Computed values

[HISS] NbZn2Ga in P4/mmm, neutral Ga vacancy, 32-atom cell: density of states within about 0.4 eV of the Fermi energy = 0.222 states/eV per atom